First-principles data

Formula, Symmetry, System, Method, Remark, Result
Hf3Zr3GaSb2, P-62m, -, PBEsol, -, density of states within about 0.2 eV of the Fermi level 0.344 states/eV per atom; shear modulus (Hill average) 66.59 GPa; Young's modulus (Hill average) 170.0 GPa; elastic constant C11 223.1 GPa; elastic constant C12 88.83 GPa; elastic constant C13 89.66 GPa
AcBrFI, R3m, "2D form, 2 layers", TASK, doubtful, electron affinity 1.78 eV
ordered Ba0.875Sr0.125S, P-6m2, -, r2SCAN, -, hole mass (harmonic mean over directions) 0.526 m_e; energy of mixing from BaS and SrS in the P63/mmc structure 7.504 meV/atom
CaO8P2Zr, C2/m, -, PBEsol, -, shear modulus (Hill average) 44.84 GPa; Young's modulus (Hill average) 110.1 GPa; Poisson's ratio (Hill average) 0.227; longitudinal speed of sound in a polycrystal 6.135 km/s; transverse speed of sound in a polycrystal 3.644 km/s; elastic Debye temperature 508.8 K